First-principles data

When BOS (Pm) is calculated with r2SCAN+rVV10, the stiffness coefficient c46 is 2.7 GPa.
We ran r2SCAN+rVV10 on MgAl₂TeSe₃ (P1) and found that its mean atomic volume is 26.9 Å3/atom.
We ran r2SCAN + spin-orbit coupling on K₂ThI₆ (P3̄1m) and found that its magnitude of the valence-band spin splitting is 0.00 meV, its valence-band spin-splitting constant is 0.00 eV Å, its energy separation of the spin-split conduction bands is 0.00 meV and its conduction band spin splitting parameter α_c is 0.00 eV Å.
We ran r2SCAN+U shifted to the HSE06 gap on V2Sb(PO4)3 (C2/c) and found that its principal refractive index at 589 nm (5° from a) is 1.83, its n_b(589 nm) is 1.84 and its n (λ = 589 nm, E nearly ⊥ ab) is 1.95.
When VMn2Rh (P4/mmm) is calculated with r²SCAN, the D(E_F) is 0.39 per eV per atom.
When Y₂ScPdGa₃Ge₂ (Amm2) is calculated with r²SCAN, the per-atom electron population of the occupied Ge(4p) states is 3.0 and the DOS-weighted average of E − E_F over occupied Ge 4p states is -3.24 eV.
When Rb₂LiCl₃ (Cmcm) is calculated with r2SCAN+rVV10, the mean atomic volume is 27.3 Å3/atom.
We ran r²SCAN on CaYGaGe (Amm2) and found that its worst-axis ρ_0λ is 35.6 ×10⁻¹⁶ Ω m² and its degree of transport spin polarisation is 11 %.
When Y4PtSeS2 (P2/m) is calculated with r²SCAN, the CIELAB lightness L* is 62, the a* is 1, the colour coordinate b* is 7 and the CIELAB chroma is 7.
When Rh2InGa (P4/mmm) is calculated with r²SCAN, the ε′(633 nm) is 2.1 and the absorptive part ε_2 of the complex permittivity for 633 nm light is 15.
We ran r²SCAN on strontium scandate (Pnma) and found that its B/G ratio is 1.72, its compressional wave velocity is 7.74 km s⁻¹, its v_t is 4.43 km s⁻¹, its v_m is 4.92 km s⁻¹, its Debye temperature is 632 K and its lower limit of lattice thermal conductivity is 1.7 W/(m K).
We ran r2SCAN+rVV10 shifted to the HSE06 gap on RbPb3Br7 (C2/m) and found that its refractive index n_c at 589 nm is 2.25, its refractive index at 589 nm normal to the bc plane is 2.28 and its n_b(589 nm) is 2.42.
When Sc₂MnCo₂ (Immm) is calculated with r²SCAN, the mean Bader effective charge Q_B of Sc is 1.49 e, the mean Bader effective charge Q_B of Mn is -0.20 e and the mean Bader effective charge Q_B of Co is -1.39 e.
When Ba2PtGa3 (Pmm2) is calculated with r²SCAN, the calculated energy gap is 0.00 eV.
When Ca₂PdScO₆ (P2₁/c) is calculated with r²SCAN, the stiffness coefficient c44 is 83.6 GPa, the stiffness coefficient c55 is 64.6 GPa, the stiffness coefficient c66 is 80.8 GPa, the stiffness coefficient c15 is -2.7 GPa, the stiffness coefficient c25 is -0.5 GPa and the stiffness coefficient c35 is 2.8 GPa.
We ran r2SCAN+rVV10 on Sr3Pd2Sb4 (C2/m) and found that its unscreened free-electron (Drude) plasma energy is 2.62 eV, its lowest bare plasma energy over all polarisations is 1.50 eV, its energy of the lowest plasmon mode is 12.15 eV, its solar-weighted absorptance of an optically thick sample is 58 %, its T_vis of a 10 nm film is 30 % and its hyperbolic spectral bandwidth Δ(ħω) is 0.27 eV.